According to HSE06, monoclinic CdZn₂MnN₁₆H₃₂Cl₈ (space group #10) has a calculated band gap of 4.88 eV.